{"compound": "a-SiO2 with 4.1 F atoms/nm²", "system": "etch step (*O)3SiF + COF2(g) → (*O)2SiF2 + *OCOF (COF2 breaking the Si-O back bond), cleavage of the 1.64 Å bond of the Si initially coordinated by F at 1.56 Å and O at 1.61, 1.62 and 1.64 Å, cell area 1.45 nm²", "method": "transition-state theory on HSE06-D3(BJ)//r2SCAN+rVV10 with a ωB97M-V cluster correction", "remark": "r2SCAN+rVV10 missed its lab check on barriers; one patch of a glass that a learned potential made; one site of one small amorphous model; the surface is metastable, as it has a lower form", "log10(r/s⁻¹) for barrier crossing per vacant site from the gas at 1 Torr and 25 °C": -27.4, "log10(r/s⁻¹) for barrier crossing per vacant site from the gas at 1 Torr and 250 °C": -15.4, "log10(r/s⁻¹) for barrier crossing per vacant site from the gas at 1 Torr and 600 °C": -8.8, "log₁₀ of the surface reaction rate constant k (s⁻¹) from the adsorbed state at 25 °C": -21.0, "log₁₀ of the surface reaction rate constant k (s⁻¹) from the adsorbed state at 250 °C": -7.1, "log₁₀ of the surface reaction rate constant k (s⁻¹) from the adsorbed state at 600 °C": 0.3}